DFT-r2SCAN gives an added Pt atom in TiB2 [P6/mmm] (having taken the site of one B, which it pushed off) a Bader charge of Pt of -1.65 e, a magnetic moment of Pt of 0 μB, a relaxation volume of 26.7 Å³, a shortest Pt-B distance of 1.98 Å and a shortest Pt-Ti distance of 2.49 Å.
r2SCAN on r2SCAN+rVV10 geometries predicts that a surface Pt atom (bonded to 9 Pt, and to Ti of the adsorbate; 0.2 Å above the adsorbate-free surface's top heavy atom; one of 2 alike) beside the adsorbed product of the step TiCl3* → TiCl2* + Cl* (earlier: TiCl4 dissociates at its bond to Cl) on bare Pt(111) (coverage 0.94 per nm²) (remark: the program warned about the relaxation's electronic state; the product may have lower forms) has a Bader charge of Pt (ground state) of -0.29 e and a Bader charge of Pt (with the core hole, counting its charge) of -0.21 e.
DFT-r2SCAN predicts that interstitial Pt diffusion in niobium diboride (NbB2) [P6/mmm] has a Bader charge of Pt (at the transition state) of -0.88 e, a magnetic moment of Pt (at the transition state) of 0 μB, a relaxation volume (at the transition state) of 28.5 Å³, a shortest Pt-B distance (at the transition state) of 2.04 Å and a shortest Pt-Nb distance (at the transition state) of 2.28 Å.
DFT-r2SCAN gives Pt on Hf's site in HfC [Fm-3m] a Bader charge of Pt of 0.33 e, a magnetic moment of Pt of 0 μB, a relaxation volume of -3.2 Å³ and a shortest Pt-C distance of 2.32 Å.